DFT results

1. reaction [Ta(OH)<sub>3</sub>(H<sub>2</sub>O)<sub>3</sub>]²⁺ ⇌ [Ta(OH)<sub>4</sub>(H<sub>2</sub>O)<sub>2</sub>]⁺ + H⁺ in aqueous solution: ωB97M-V/SMD//B3LYP-D4 with no outer waters and a literature proton hydration energy (remark: this method missed its lab check; the method's mean absolute error on like measurements is 4.1 log units) pK_a at 25 °C -9.5, standard reaction Gibbs energy at 25 °C -54.0 kJ/mol
2. the aqueous equilibrium [Zn(C2H3O2)(H2O)5]⁺ ⇌ [Zn(C2H3O2)(OH)(H2O)3] + H2O + H⁺, ligand, in any protonation state: acetate: PBE0-D3(BJ)/SMD//B3LYP-D4 with no outer waters and a literature proton hydration energy (remark: the same calculation in ωB97M-V/SMD missed its lab check; the method's mean absolute error on like measurements is 4.1 log units) pK_a at 25 °C 10.2
3. H⁺ release from C<sub>3</sub>H<sub>4</sub>O<sub>4</sub> forming C<sub>3</sub>H<sub>3</sub>O<sub>4</sub>⁻ in aqueous medium, ligand, in any protonation state: malonate: ωB97M-V/SMD//B3LYP-D4 with 12 explicit outer waters (remark: the method's mean absolute error on like measurements is 1.1 log units; a structure keeps a stray imaginary mode) pK_a at 25 °C 2.0, standard reaction Gibbs energy at 25 °C 11.5 kJ/mol
4. loss of H⁺ from the monoanion HSO<sub>3</sub>⁻ to form the dianion SO<sub>3</sub>²⁻ in water, ligand, in any protonation state: sulfite: r²SCAN-D4/SMD//B3LYP-D4 with 12 explicit outer waters (remark: the method's mean absolute error on like measurements is 2.0 log units) pK_a at 25 °C 5.0
5. the aqueous equilibrium [AsO2(OH)2]⁻ ⇌ [AsO3(OH)]²⁻ + H⁺: ωB97M-V/C-PCM//B3LYP-D4 with no outer waters and a literature proton hydration energy (remark: the same calculation in ωB97M-V/SMD missed its lab check) pK_a at 25 °C 16.5
6. aqueous equilibrium [MoO2(C2O4)(OH)(H2O)]⁻ ⇌ [MoO3(C2O4)]²⁻ + H2O + H⁺, ligand, in any protonation state: oxalate: ωB97M-V/C-PCM//B3LYP-D4 with no outer waters and a literature proton hydration energy (remark: the same calculation in ωB97M-V/SMD missed its lab check) pK_a at 25 °C 6.1
7. the aqueous equilibrium [Zn(C2H6O7P2)(H2O)4] ⇌ [Zn(C2H5O7P2)(H2O)4]⁻ + H⁺, ligand, in any protonation state: 1-hydroxyethane-1,1-diphosphonate: LC-ωPBE-D3(BJ)/SMD//B3LYP-D4 with no outer waters and a literature proton hydration energy (remark: the same calculation in ωB97M-V/SMD missed its lab check; the method's mean absolute error on like measurements is 4.1 log units) pK_a at 25 °C 5.1
8. the aqueous equilibrium [MoO3(H3SiO4)]⁻ ⇌ [MoO3(H2SiO4)]²⁻ + H⁺, ligand, in any protonation state: silicate: ωB97M-V/C-PCM//B3LYP-D4 with no outer waters and a literature proton hydration energy (remark: the same calculation in ωB97M-V/SMD missed its lab check) pK_a at 25 °C 16.4
9. dissociation of aqueous C<sub>6</sub>H<sub>6</sub>NO<sub>2</sub>⁺ into H⁺ and C<sub>6</sub>H<sub>5</sub>NO<sub>2</sub>, ligand, in any protonation state: picolinate: ωB97M-V/SMD//B3LYP-D4 with 12 explicit outer waters plus a DLPNO-CCSD(T) correction found without them (remark: the method's mean absolute error on like measurements is 1.0 log units) pK_a at 25 °C 1.1
10. reaction [Pd(C<sub>2</sub>H<sub>3</sub>N<sub>3</sub>)(H<sub>2</sub>O)<sub>3</sub>]²⁺ ⇌ [Pd(C<sub>2</sub>H<sub>3</sub>N<sub>3</sub>)(OH)(H<sub>2</sub>O)<sub>2</sub>]⁺ + H⁺ in aqueous solution, ligand, in any protonation state: 1,2,4-triazole: PBE0-D3(BJ)/SMD//B3LYP-D4 with no outer waters and a literature proton hydration energy (remark: the same calculation in ωB97M-V/SMD missed its lab check; the method's mean absolute error on like measurements is 4.1 log units) pK_a at 25 °C 1.6
11. the aqueous equilibrium C5H8NO4⁻ ⇌ C5H7NO4²⁻ + H⁺, ligand, in any protonation state: L-glutamate: r²SCAN-D4/SMD//B3LYP-D4 with 12 explicit outer waters (remark: the method's mean absolute error on like measurements is 2.0 log units) pK_a at 25 °C 9.3
12. loss of H⁺ from [Pd(OH)<sub>3</sub>(H<sub>2</sub>O)<sub>3</sub>]⁺ to give [Pd(OH)<sub>4</sub>(H<sub>2</sub>O)<sub>2</sub>] in water: r²SCAN-D4/SMD//B3LYP-D4 with 12 explicit outer waters (remark: the same calculation in ωB97M-V/SMD missed its lab check; the method's mean absolute error on like measurements is 2.6 log units) pK_a at 25 °C 2.2
13. reaction [Ge(HO<sub>2</sub>)(OH)<sub>3</sub>(H<sub>2</sub>O)](aq) ⇌ [Ge(HO<sub>2</sub>)(OH)<sub>4</sub>]⁻(aq) + H⁺(aq), ligand, in any protonation state: peroxide: PBE0-D3(BJ)/SMD//B3LYP-D4 with 12 explicit outer waters (remark: the same calculation in ωB97M-V/SMD missed its lab check; the method's mean absolute error on like measurements is 2.2 log units) pK_a at 25 °C 3.9
14. the aqueous equilibrium [RuO2F(OH)(H2O)] ⇌ [RuO2F(OH)2]⁻ + H⁺: r²SCAN-D4/SMD//B3LYP-D4 with no outer waters and a literature proton hydration energy (remark: the same calculation in ωB97M-V/SMD missed its lab check; the method's mean absolute error on like measurements is 4.0 log units; a closed shell was kept, though an open one is lower) pK_a at 25 °C 0.7
15. acid dissociation [MoO<sub>2</sub>Cl<sub>2</sub>(OH)(H<sub>2</sub>O)]⁻ ⇌ [MoO<sub>3</sub>Cl<sub>2</sub>(H<sub>2</sub>O)]²⁻ + H⁺ in aqueous solution: ωB97M-V/C-PCM//B3LYP-D4 with no outer waters and a literature proton hydration energy (remark: the same calculation in ωB97M-V/SMD missed its lab check) pK_a at 25 °C 6.8
16. the aqueous equilibrium [Co(C5H7O2)(H2O)4]⁺ ⇌ [Co(C5H7O2)(OH)(H2O)2] + H2O + H⁺, ligand, in any protonation state: acetylacetonate: r²SCAN-D4/SMD//B3LYP-D4 with no outer waters and a literature proton hydration energy (remark: the same calculation in ωB97M-V/SMD missed its lab check; the method's mean absolute error on like measurements is 4.0 log units) pK_a at 25 °C 10.3